a-Al₂O₃ (7.2 F/nm²), surface Al atom (bonded to F and 4 O, and to F of the adsorbate; 1.7 Å below the adsorbate-free surface's top heavy atom) beside intact adsorbed HF, at a coverage of 0.90/nm²
functional: HSE06 ΔSCF on r2SCAN+rVV10 geometries
remark: its lab check passed, but had no case like this; one small patch, and a learned potential made the glass; the surface is metastable, as it has a lower form; its calibration, in a metal, may not carry over; at best metastable, as a reacted form is lower; a bond of the surface opens
BE(Al 2p3/2) relative to E_vac of the surface prior to adsorption (single-line experimental calibration): 82.14 eV